## Zr3Hf2S7Se3, Sn_Hf defect (next to 2 S and 4 Se) in a sheet, 1 in 4
DFT (PBEsol) results
remark: doubtful: it relaxed to a cell whose proportions differ from the given one's by over 8%
valence band maximum below the vacuum level: 6.0 eV